Calculations on SnZn2Au3Sc3 [Amm2, #38] with r²SCAN yield a density of 9.534 g/cm³, a mean distance to the nearest neighbour of 2.719 Å, a mean distance from Sn to its 12 nearest neighbours of 3.113 Å and a mean distance from Zn to its 12 nearest neighbours of 3.017 Å.

Calculations on Zn2Cd3SeTe2S2 [Pm, #6] with GGA-PBEsol yield a density of 5.402 g/cm³, a mean distance to the nearest neighbour of 2.507 Å, a lattice constant a of 7.281 Å, a lattice constant b of 4.227 Å, a lattice constant c of 17.46 Å and a β of the conventional cell of 97.67 °.

With r²SCAN, we obtain for Sc2Mn3Cd4 [Fmmm] a density of 6.681 g/cm³, a mean distance to the nearest neighbour of 2.808 Å, a lattice constant a of 5.258 Å, a lattice constant b of 9.491 Å, a lattice constant c of 14.03 Å and a mean distance from Cd to its 13 nearest neighbours of 3.124 Å.

Calculations on PtPdPTe3 [C2/m, #12] with r²SCAN yield a density of 8.391 g/cm³, a mean distance to the nearest neighbour of 2.588 Å, a lattice constant a of 13.70 Å, a lattice constant b of 7.973 Å, a lattice constant c of 5.185 Å and a β of the conventional cell of 90.15 °.

With HSE, we obtain for AgInBaSSe2 [Cmcm, #63] a density of 6.010 g/cm³, a mean distance to the nearest neighbour of 2.710 Å, a lattice constant a of 4.161 Å, a lattice constant b of 13.60 Å, a lattice constant c of 10.74 Å and a mean distance from In to its 6 nearest neighbours of 2.821 Å.

With r²SCAN, we obtain for Ga3InHf8C4 [Imm2, #44] a density of 11.31 g/cm³, a mean distance to the nearest neighbour of 2.438 Å, a lattice constant a of 3.284 Å, a lattice constant b of 28.32 Å, a lattice constant c of 5.682 Å and a mean distance from Ga to its 12 nearest neighbours of 3.123 Å.

With r²SCAN, we obtain for PdIrCoY4 [P2/m, #10] a density of 7.594 g/cm³, a mean distance to the nearest neighbour of 2.904 Å, a lattice constant a of 8.307 Å, a lattice constant b of 4.795 Å, a lattice constant c of 8.307 Å and a β of the conventional cell of 109.5 °.

Calculations on Sc4N2O3 [C2/m, #12] with HSE yield a density of 3.793 g/cm³, a mean distance to the nearest neighbour of 2.075 Å, a lattice constant a of 10.40 Å, a lattice constant b of 3.157 Å, a lattice constant c of 8.058 Å and a β of the conventional cell of 122.1 °.

Calculations on PbSn4Ge3Se2Te6 [Pm, #6] with GGA-PBEsol yield a density of 6.655 g/cm³, a mean distance to the nearest neighbour of 2.924 Å, a lattice constant a of 7.463 Å, a lattice constant b of 4.288 Å, a lattice constant c of 14.44 Å and a β of the conventional cell of 99.97 °.

Calculations on Mn4Ti6ZrHf [I4/mmm, #139] with r²SCAN yield a density of 7.001 g/cm³, a mean distance to the nearest neighbour of 2.610 Å, a lattice constant a of 4.260 Å, a lattice constant c of 20.30 Å, a mean distance from Zr to its 12 nearest neighbours of 3.060 Å and a mean distance from Hf to its 12 nearest neighbours of 3.060 Å.

With HSE06+D3, we obtain for InAl3Br12 [C2, #5] a density of 4.082 g/cm³, a mean distance to the nearest neighbour of 2.510 Å, a lattice constant a of 13.15 Å, a lattice constant b of 11.23 Å, a lattice constant c of 6.459 Å and a β of the conventional cell of 99.85 °.

Calculations on HgZn2SnS4 [P-42m, #111] with r²SCAN yield a density of 4.966 g/cm³, a mean distance to the nearest neighbour of 2.440 Å, a lattice constant a of 5.641 Å, a lattice constant c of 6.076 Å, a mean distance from Hg to its 4 nearest neighbours of 2.600 Å and a mean distance from Zn to its 4 nearest neighbours of 2.364 Å.

Calculations on WNb2S6 [C2/m, #12] with r²SCAN+D3(BJ) yield a density of 5.375 g/cm³, a mean distance to the nearest neighbour of 2.417 Å, a lattice constant a of 15.53 Å, a lattice constant b of 3.349 Å, a lattice constant c of 7.079 Å and a β of the conventional cell of 109.4 °.

With r²SCAN+D3(BJ), we obtain for Pd3PtSe8 [C2/m, #12] a density of 7.946 g/cm³, a mean distance to the nearest neighbour of 2.512 Å, a lattice constant a of 9.853 Å, a lattice constant b of 7.486 Å, a lattice constant c of 8.142 Å and a β of the conventional cell of 127.1 °.

Calculations on MgCd3S3Se [Pmmm] with r²SCAN yield a density of 5.454 g/cm³, a mean distance to the nearest neighbour of 2.705 Å, a lattice constant a of 3.866 Å, a lattice constant b of 5.467 Å, a lattice constant c of 7.732 Å and a mean distance from Cd to its 6 nearest neighbours of 2.743 Å.

With GGA-PBEsol, we obtain for Ni3MnTe3Se [R3m, #160] a density of 6.923 g/cm³, a mean distance to the nearest neighbour of 2.338 Å, a lattice constant a of 7.762 Å, a lattice constant c of 9.555 Å, a mean distance from Se to its 4 nearest neighbours of 2.278 Å and a mean distance from Te to its 4 nearest neighbours of 2.451 Å.

With HSE, we obtain for Sn2PbTeO4Br2 [Amm2] a density of 6.620 g/cm³, a mean distance to the nearest neighbour of 2.388 Å, a lattice constant a of 5.566 Å, a lattice constant b of 5.500 Å, a lattice constant c of 13.04 Å and a mean distance from Pb to its 4 nearest neighbours of 2.501 Å.

Calculations on Bi4Ag4PbCa3 [Cm, #8] with GGA-PBEsol yield a density of 8.503 g/cm³, a mean distance to the nearest neighbour of 2.958 Å, a lattice constant a of 17.43 Å, a lattice constant b of 4.865 Å, a lattice constant c of 8.374 Å and a β of the conventional cell of 118.7 °.

With r²SCAN, we obtain for ZnIr6La2 [P-3m1, #164] a density of 14.92 g/cm³, a mean distance to the nearest neighbour of 2.700 Å, a lattice constant a of 5.592 Å, a lattice constant c of 6.149 Å and a mean distance from Ir to its 9 nearest neighbours of 2.797 Å.

Calculations on Rh6CaBaGe4 [P6/mmm, #191] with r²SCAN yield a density of 8.485 g/cm³, a mean distance to the nearest neighbour of 2.618 Å, a lattice constant a of 5.761 Å, a lattice constant c of 7.391 Å, a mean distance from Ba to its 20 nearest neighbours of 3.428 Å and a mean distance from Ca to its 20 nearest neighbours of 3.413 Å.

With r²SCAN, we obtain for Al2ScLu5N [I4mm, #107] a density of 8.410 g/cm³, a mean distance to the nearest neighbour of 2.475 Å, a lattice constant a of 6.535 Å, a lattice constant c of 9.133 Å, a mean distance from Sc to its nearest neighbour of 2.158 Å and a mean distance from Lu to its nearest neighbour of 2.294 Å.

With GGA-PBEsol, we obtain for SnPdTe4 [P2_1/c, #14] a density of 7.176 g/cm³, a mean distance to the nearest neighbour of 2.774 Å, a lattice constant a of 7.257 Å, a lattice constant b of 6.786 Å, a lattice constant c of 6.923 Å and a β of the conventional cell of 93.06 °.

With r²SCAN, we obtain for Ge7Sb [R3m, #160] a density of 6.362 g/cm³, a mean distance to the nearest neighbour of 2.721 Å, a lattice constant a of 7.766 Å, a lattice constant c of 9.449 Å, a mean distance from Sb to its 3 nearest neighbours of 2.736 Å and a mean distance from Ge to its 3 nearest neighbours of 2.722 Å.

With r²SCAN, we obtain for ZnCo2ZrHf [Imm2, #44] a density of 9.788 g/cm³, a mean distance to the nearest neighbour of 2.454 Å, a mean distance from Hf to its 15 nearest neighbours of 2.974 Å and a mean distance from Zr to its 15 nearest neighbours of 2.975 Å.